Task: estimate the rev-vdW-DF2 result for chain-C6 adsorbed on Al/Ir-terminated IrAl(110) (chain-C6: a chain of bare carbon atoms).
Answer: shortest C–Ir bond length between adsorbate and surface 2.03 Å, shortest C–Al bond length between adsorbate and surface 2.21 Å and maximum C–C bond distance in the adsorbate 1.35 Å

Q: What does r²SCAN ΔSCF on r²SCAN+rVV10 geometries give for a surface Al atom (bonded to 6 Ru and Al, and to O of the adsorbate; 0.1 Å above the adsorbate-free surface's top heavy atom) beside reacted NO (split into N (on Al and Ru) and O (on Al and Ru)) on clean RuAl(110) slab (adsorbate coverage of 1.00 per nm²) (remark: its lab check passed, but had no case like this; other products may be lower)?
A: The Al 2p3/2 chemical shift referenced to the substrate's own Al 2p3/2 line is 0.48 eV, the Al 2p3/2 BE shift from the substrate line (initial-state part only) is 0.52 eV and the screening component of the substrate-referenced aluminum 2p3/2 binding-energy shift is -0.04 eV.

Q: What does ωB97M(2) with measured sublimation enthalpies give for the reaction Ir(C2H4)2Cp(g) + 20 N2O(g) → Ir(s) + 9 CO2(g) + 9/2 H2(g) + 20 N2(g) + 2 H2O(g) (remark: the same calculation in ωB97M-V missed its lab check)?
A: The heat of reaction at 298 K (ΔH) is -60.30 eV.

Q: What does r²SCAN+rVV10 on rescaled rev-vdW-DF2 geometries give for near-surface diffusion of atomic H into the Cu(111) slab (8 H adatoms per cell (15.8 per nm²), the least tightly bound one going from its lowest-energy absorbed state up to 2.15 Å deep to the lowest-energy one 2.15–4.3 Å deep, the rest staying on the surface) (remark: not checked against measurements; metastable, as a structure with another adatom moved lies lower; the saddle leads to a state with another adatom moved)?
A: The overall ΔE‡ (no ZPE correction) is 0.22 eV.

Q: What does r²SCAN give for Ru substitution for Si at the (112)[1-10] symmetric tilt GB in C11b-type MoSi2 (solute on a boundary-plane Si site, areal density one per 0.82 nm²) (remark: not checked against measurements; the solute relaxes over 1 Å off that site)?
A: The energy change on moving the solute from a substitutional site in bulk MoSi2 to the segregation site is -2.69 eV.

Q: What does transition-state theory on optB88-vdW//r²SCAN+rVV10 give for the reaction Hf(NO3)4 → HfN4O12* (with its ring open) at a full inhibitor layer of acetic acid (bound by AcOH → C2H3O2* + ½ H2; 7.6 per nm²), less one molecule per cell, on clean Ru(0001) (1.57 nm² periodic slab, gas held at 10 Pa) (remark: not checked against measurements; from a constrained structure, not a true saddle; the top may be a constrained point on the way into the layer; with estimated vibrations)?
A: The log10(k_rev/s⁻¹) at 250 °C is -3.9 and the log10 γ (γ = reaction probability per collision) at 250 °C is -2.3.

Task: estimate the r²SCAN result for ZrB2 (zirconium diboride) (P6/mmm) (AlB2-type, (10-11)[-12-10] shear, other stress components relaxed).
Answer: strain perpendicular to the slip plane at a shear strain of 21% 3.1 %, strain perpendicular to the slip plane at a shear strain of 24.5% 4.3 %, strain perpendicular to the slip plane at a shear strain of 26.9% 5.2 %, strain perpendicular to the slip plane at a shear strain of 28% 5.8 %, strain perpendicular to the slip plane at a shear strain of 28.9% 6.4 % and strain perpendicular to the slip plane at a shear strain of 29.3% 6.9 %

Task: estimate the RPBE on r²SCAN geometries result for Au_{i} in WN (tungsten mononitride) (Pm-3m) (remark: not checked against measurements).
Answer: impurity formation energy of Au with μ_Au = E_bulk(Au) 5.36 eV

Task: estimate the ωB97X-D3(BJ) result for the gas-phase ligand-exchange reaction HfCl4 + SiH2Cl2 → HfHCl3 + SiHCl3.
Answer: Hf–Cl interatomic distance for the bond that reacts in the first reactant 2.31 Å, Mayer bond order of the first reactant's reacting hafnium–chlorine bond 1.17, Hirshfeld charge of Hf in the first reactant 0.66 e, r(Si-H) for the reacting bond of reactant 2 1.47 Å, MBO(Si–H) for the reacting bond in the second reactant 0.94 and Hirshfeld atomic charge q(Si) in the second reactant 0.35 e

Q: What does ωB97M-V//ωB97X-D3(BJ) give for gaseous Zn(SiMe3) (name: (trimethylsilyl)zinc)?
A: The E(cation//cation) − E(cation//neutral) is -0.35 eV and the anion energy change on optimisation from the neutral molecule's geometry is -0.24 eV.

Task: estimate the GGA-PBEsol result for antipolar orthorhombic (Pbca) ZrO2 with Ca on 3.12% of the cation sites and compensating vacancies on 1.56% of the O sites (clamped to the polar phase's (001) plane at +1% biaxial strain, in its own lowest orientation, one quasi-random Zr31CaO63 cell) (remark: not checked against measurements).
Answer: total energy difference with respect to the Pca2_1 ferroelectric film -13.6 meV per formula unit

Task: estimate the transition-state theory on rev-vdW-DF2//r²SCAN+rVV10 result for the reaction Hf(NMe2)4 → C8H23HfN4* + H* (by C-H scission; Hf(NMe2)4 = tetrakis(dimethylamido)hafnium) at a full inhibitor layer of butylphosphonic acid (bound by BuPO3H2 → PC4H10O3* + H*; 3.8 per nm²), less one molecule per cell, on clean C54-TiSi2(001) (1.57 nm² periodic slab, gas held at 10 Pa) (remark: not checked against measurements; the slab has a lower form; with estimated vibrations).
Answer: log10 of the rate constant from the adsorbed state in s⁻¹ at 250 °C -2.5

Task: estimate the rev-vdW-DF2 result for SiHCl2 adsorbed on Si-terminated ZrSi2(021) (axes c < a < b) (remark: this method missed its lab check).
Answer: E_f [HCl(g)/SiH4(g)/H2(g) reference] -2.72 eV

Q: What does PBEsol on r²SCAN geometries give for Ag at an Cu site in a-Cu50Zr50 (mean value over the sites sampled) (remark: not checked against measurements; a learned potential made the glass; only 2 sites gave a value; sites were chosen for an easy hop of the host's atom)?
A: The attractive interaction energy with a neighbouring Cu vacancy (negative if repulsive) is 0.07 eV.

Q: What does r²SCAN give for an O atom (bonded to 2 Ga and 1 Zn; 3.60 Å from the defect) at interstitial H (charge -1; as a hydroxyl; nearest metals Ga at 2.5 Å, Ga at 2.6 Å, Zn at 2.6 Å, Ga at 2.8 Å and Zn at 2.9 Å) in a-InGaZnO4 obtained at a quenching rate of 270 K ps⁻¹ (remark: not checked against measurements; a learned potential made the glass; it may ionize in a larger cell; metals trap two of the electrons, and in HSE06 such forms are almost never as stable as charge +1; without the cell's charged background, about 0.2 eV higher per unit of positive charge; with the core hole its sign may differ)?
A: The O 1s binding energy shift in the initial-state approximation, relative to the O mean in the pristine film is 0.58 eV and the O 1s BE shift (initial state only, same atom, defective minus pristine) is -0.01 eV.

Q: What does r²SCAN give for an O atom (bonded to 1 In, 1 Ga and 1 Zn; 2.53 Å from the defect) at an O vacancy holding one H (charge -1; as H on metal; the missing O was bonded to 2 In and 1 Zn; nearest metals In at 2.0 Å, Zn at 2.3 Å, In at 2.5 Å, Ga at 2.8 Å and Ga at 3.4 Å) in a-InGaZnO (In:Ga:Zn = 3:2:1) (remark: such values missed their lab check; a learned potential made the glass; it may ionize in a larger cell; metals trap two of the electrons, and in HSE06 such forms are almost never as stable as charge +1)?
A: The ¹⁷O quadrupole coupling constant (C_Q) is 5.43 MHz and the electric-field-gradient (EFG) asymmetry η is 0.14.

Task: estimate the ωB97M-V/SMD//B3LYP-D4 with no outer waters and a literature proton hydration energy result for the aqueous half-reaction [Cu(NH2OH)2(H2O)4]²⁺ + e⁻ ⇌ [Cu(NH2OH)2(H2O)]⁺ + 3 H2O (ligand, in any protonation state: hydroxylamine) (remark: this method missed its lab check; the method's mean absolute error on like measurements is 0.49 V).
Answer: standard reduction potential E° versus the standard hydrogen electrode 0.77 V

Q: What does ωB97M-V//ωB97X-D3(BJ) give for gaseous AlF2(NHMe2) (name: (dimethylamine)difluoroaluminium) (remark: not checked against measurements)?
A: The adiabatic ionization energy is 5.86 eV.

Q: What does optB88-vdW//rev-vdW-DF2 give for the reaction 4 CoSi(s) + Co(CH2CHCH2)(CO)3(g) → 5/2 Co2Si(s) + 3/2 SiO2(s) + 19/4 C(s) + 5/4 CH4(g) (remark: this method missed its lab check, putting depositions too far uphill)?
A: The electronic contribution to the reaction energy is -9.29 eV, the reaction Gibbs energy at 200 °C with all gaseous species at partial pressures of 1 bar is -8.63 eV, the reaction Gibbs energy at 300 °C with all gaseous species at partial pressures of 1 bar is -8.49 eV and the reaction Gibbs energy at 400 °C with all gaseous species at partial pressures of 1 bar is -8.35 eV.

Task: estimate the PBEsol on HSE06 geometries result for the O_{C}-O_{C} associate in 4H-silicon carbide (4H polytype, charge +1, spin 1/2, on the hexagonal site of C and the hexagonal site of C, about C1 symmetry, nucleus: Si with 1 O at 1.68 Å, 2 C at 1.87 to 1.88 Å and 1 Si at 2.36 Å, 3.06 Å from the atom with the most spin) (remark: this charge is never the stable one).
Answer: site spin magnetisation (Voronoi-cell integration) 0.078 electrons

Q: What does ωB97M-V//ωB97X-D3(BJ) give for the gas-phase ion-pair formation e⁻ + SiI(NMe2)2 → Si(NMe2)2⁺ + I⁻ + e⁻ (remark: not checked against measurements)?
A: The thermodynamic energy threshold E_thr at 0 K is 5.95 eV.

Task: estimate the optB88-vdW//rev-vdW-DF2 result for CHCHCCHCH adsorbed on the Al-terminated θ-CuAl2(001) surface (remark: the same calculation in rev-vdW-DF2 missed its lab check).
Answer: formation energy referenced to gas-phase CH4 and H2 5.11 eV

Task: estimate the PBE0-D3(BJ)//ωB97X-D3(BJ) result for the gas-phase dissociative ionization e⁻ + BMe3 → BMe2 + CH3⁺ + 2 e⁻ (remark: not checked against measurements).
Answer: thermodynamic energy threshold E_thr at 0 K 14.28 eV

Q: What does r²SCAN give for an O atom (bonded to 4 Zn; 3.06 Å from the defect) at an O vacancy (charge 0; the missing O was bonded to 1 Ga and 2 Zn; nearest metals Zn at 1.5 Å, Ga at 1.6 Å, Zn at 1.8 Å, Zn at 3.4 Å and In at 3.6 Å) in a-InGaZnO (In:Ga:Zn = 1:1:4) (remark: not checked against measurements; a learned potential made the glass; with the core hole its sign may differ)?
A: The O 1s binding energy shift in the initial-state approximation, relative to the O mean in the pristine film is 0.09 eV and the O 1s BE shift (initial state only, same atom, defective minus pristine) is 0.08 eV.